Calculated properties

Calculations on the reaction O-H* + Si(OMe)4 → O-Si(OMe)3* + MeOH (first ligand exchange) on (101) surface of α-cristobalite SiO2 with 4.9 Q³ silanols per nm² (1.63 nm² cell) with RPBE//r2SCAN+rVV10 (remark: r2SCAN+rVV10 missed its lab check on barriers; a higher saddle may lie on the way) yield an energy barrier relative to the adsorbed reactants of 1.58 eV, an ETS relative to the separated reactants of 1.60 eV and a backward activation energy from the adsorbed product complex of 1.54 eV.
With RPBE//r2SCAN+rVV10, we obtain for the reaction GeCl4(g) + H* → GeCl3* + HCl(g) (exchange with a surface group; the two bonds swap partners) at a surface Ge atom on Ge(110)-H surface (1.36 nm² cell) (remark: not checked against measurements) an activation barrier relative to the adsorbed state of 2.42 eV, a transition state energy with respect to the isolated reactants of 2.60 eV, a backward barrier from the adsorbed products of 2.35 eV and a ΔE‡_overall, largest rise from any state to a subsequent one, desorption step included of 2.60 eV.
With RPBE//r2SCAN+rVV10, we obtain for the reaction N-AlEt2* + NH3 + NH3 → N-AlEt(NH2)* + C2H6 + NH3 (co-reactant's ligand exchange; following N-H* + AlEt3 → N-AlEt2* + C2H6; the grafted Al is bonded to one N and two NH2 of the surface) on β-Si3N4(0001) with 6.0 NH2 and 6.0 NH per nm² (1.50 nm² cell) (remark: r2SCAN+rVV10 missed its lab check on barriers; other bonds change too) an energy barrier relative to the adsorbed reactants of 1.30 eV.